First-principles data

## K4Li2AlGaP4 [I222], +1.5% biaxial strain in the (001) plane, other dimensions held
DFT-PBEsol results
hole mass (harmonic mean over directions): 1.595 m_e
energy relative to the unstrained cell: 2.260 meV/atom
mean in-plane stress, positive in tension: 1.110 GPa

## Al$_3$P$_2$As [No. 156]
DFT-PBEsol results
hole mass (harmonic mean over directions): 0.311 m_e
shear modulus (Hill average): 43.57 GPa
Young's modulus (Hill average): 111.0 GPa
elastic constant C11: 148.4 GPa
elastic constant C12: 52.96 GPa